Simulation summary

With r2SCAN+rVV10, we obtain for Ti<sub>5</sub>Al<sub>2</sub>C<sub>3</sub>(0001) (R-3m) with an In(101) (I4/mmm) overlayer a work of separation (WoS) of 2.98 J/m^2, a shortest nearest-neighbor distance across the interface of 2.86 Å and a work function of In minus that of Ti<sub>5</sub>Al<sub>2</sub>C<sub>3</sub> of -0.800 eV.

With r2SCAN+rVV10 with HSE06 band edges, we obtain for Imm2 Cu2SnTe3(010) on Pnnm PtO2(010) (remark: this method failed a lab check: a barrier's change between two metals on one substrate) an n-type Schottky barrier height of 0.675 eV and a p-type Schottky barrier height of 1.44 eV.

With r2SCAN+rVV10 with HSE06 band edges, we obtain for a film of InAs(110) (F-43m) on Cs<sub>2</sub>SnCl<sub>6</sub>(110) (Fm-3m) a ΔE<sub>v</sub> (InAs relative to Cs<sub>2</sub>SnCl<sub>6</sub>) of 3.19 eV and a ΔE<sub>c</sub> (InAs relative to Cs<sub>2</sub>SnCl<sub>6</sub>) of -0.443 eV.

With r2SCAN+rVV10, we obtain for I4/mmm Sr3Ti2O7(001) on F-43m ZnS(100) a work of separation (WoS) of 1.13 J/m^2, a shortest nearest-neighbor distance across the interface of 1.93 Å and an interfacial dipole of -2.78 eV.